Calculations on a polar Pca2_1 Hf0.5Zr0.5O2(001) slab between the (110) faces of two molybdenum electrodes shorted together (8 cation planes thick, ordered alloy, bcc Mo strained to fit the film, single domain, polarization counted from cubic fluorite, with Ge in place of all the outermost cations at its top interface, polarized away from the top interface) with RPBE on r2SCAN+rVV10 geometries (remark: not checked against measurements; an interface reacted; the film became distorted at an interface) yield a top-interface n-type SBH change from its stoichiometric value of 1.06 eV.